DFT-r2SCAN predicts that Cs substituting for Ba in Ba4O3 (P-43m) (1 in 16) (remark: doubtful: the moment doesn't fit the electron count, so bands are partly filled on this k-mesh) has a cell spin magnetic moment of 0.852 Bohr magnetons and a maximum spin magnetic moment on a single atom of 0.026 Bohr magnetons. MS1 predicts that neutral O at an interstitial site (O$_\text{i}$) in scandium manganese arsenide Sc$_6$MnAs$_2$ (P$\bar{6}$2m) (27-atom cell, from the pure elements) (remark: doubtful: it includes the strain energy of another functional's geometry) has a formation energy of -5.1 eV.